Computed values

Compound; Space group; System; Theory; Remark; Result
Al₂C; P6₃/mmc; lead at the aluminum position (Pb_{Al}), 1-in-36 replacement; r²SCAN; -; DOS near E_F (about ±0.4 eV) 0.113 states/eV per atom
GdNiO₃; R3̄c; strontium at the gadolinium position (Sr_{Gd}), 1-in-8 replacement; r²SCAN; doubtful; "DOS near E_F (about ±0.4 eV) 0.104 states/eV per atom; spin polarization near the Fermi level 91.11 %; net μ_spin per cell 56 Bohr magnetons"
CsCl-type TiRu; -; lithium at the titanium position (Li_{Ti}), 1-in-16 replacement; GGA-PBEsol; -; DOS near E_F (about ±0.4 eV) 0.337 states/eV per atom
γ-brass Ag₉In₄; -; neutral silver on the indium site (Ag_{In}) (9-fold site), 52-atom supercell; SOGGA; -; DOS near E_F (about ±0.4 eV) 0.201 states/eV per atom
NbWRuCo₅; Pmm2; neutral niobium monovacancy (V_{Nb}), 32-atom supercell; GGA-PBEsol; -; DOS near E_F (about ±0.4 eV) 1.220 states/eV per atom
RhPtCuAl; F4̄3m; nickel at the copper position (Ni_{Cu}), 1-in-8 replacement; GGA-PBEsol; -; "DOS near E_F (about ±0.4 eV) 0.535 states/eV per atom; spin polarization near the Fermi level -11.17 %; largest on-site spin moment 0.558 Bohr magnetons"
IrAgBi2O8; P2/m; neutral Ir-on-Bi antisite, 24-atom cell; LDA; -; DOS near E_F (about ±0.4 eV) 0.528 states/eV per atom
MnCoGe; P6₃/mmc; vanadium at the manganese position, 8.33% V doping; r²SCAN; doubtful; "DOS near E_F (about ±0.4 eV) 0.581 states/eV per atom; spin polarization near the Fermi level -12.09 %; net μ_spin per cell 43.71 Bohr magnetons; largest on-site spin moment 3.469 Bohr magnetons"